First-principles data

According to r2SCAN+rVV10, CaAu6Bi2 in P3m1 has a rigidity modulus of 26 GPa and a Young's modulus of 73 GPa. According to r2SCAN+rVV10, Mg2Al2Se5 in P-3m1 has a rigidity modulus of 22 GPa and a Young's modulus of 57 GPa. According to r2SCAN+rVV10, tetragonal In4GeSb2Te in I-42m, tetragonal has a rigidity modulus of 21 GPa and a Young's modulus of 56 GPa. According to DFT (r2SCAN), monoclinic Tl2HfTe3 (thallium hafnium telluride) in P21/m, monoclinic has a rigidity modulus of 15 GPa and a Young's modulus of 37 GPa. At the DFT (r2SCAN) level, tetragonal Cu2MnSiS4 in I-4, tetragonal shows a rigidity modulus of 31 GPa and a Young's modulus of 83 GPa. According to r2SCAN+rVV10, cubic Sr4SiAs4 in P-43n, cubic has a rigidity modulus of 31 GPa and a Young's modulus of 77 GPa. According to r2SCAN+rVV10, TiP-type HfAs in P63/mmc, hexagonal has a rigidity modulus of 74 GPa and a Young's modulus of 188 GPa. At the DFT (r2SCAN) level, tetragonal BaNb4O6 (barium niobium oxide) in P4/mmm, tetragonal shows a rigidity modulus of 121 GPa and a Young's modulus of 303 GPa. According to DFT (r2SCAN), orthorhombic ZnSeO3 in Pnma, orthorhombic has a rigidity modulus of 46 GPa and a Young's modulus of 119 GPa. According to DFT-PBEsol, orthorhombic MgBe2Te3 (magnesium beryllium telluride) in Imm2, orthorhombic has a rigidity modulus of 25 GPa and a Young's modulus of 65 GPa. At the r2SCAN+rVV10 level, Na2N2F in R-3m shows a rigidity modulus of 27 GPa and a Young's modulus of 68 GPa. According to DFT (r2SCAN), triclinic Sc4Ga4O11 (scandium gallium oxide) in P1, triclinic has a rigidity modulus of 71 GPa and a Young's modulus of 182 GPa.